Calculations on SiI$_2$OC(CH$_3$)(CHC(CH$_3$)(O)) on CoSi$_2$(110), mixed Co/Si termination with rev-vdW-DF2 yield a longest C-C bond length within the adsorbate of 1.53 Å, a longest C-O bond length within the adsorbate of 1.43 Å, a O-Si bond length within the adsorbate of 1.65 Å and a longest Si-I bond length within the adsorbate of 2.83 Å.
Calculations on aluminum with 3 CH$_3$CH(CH$_2$)CH$_3$ ligands on the Al/Ru-terminated RuAl(110) surface with rev-vdW-DF2 yield a longest C-C bond length within the adsorbate of 1.55 Å and a longest C-H bond length within the adsorbate of 1.15 Å.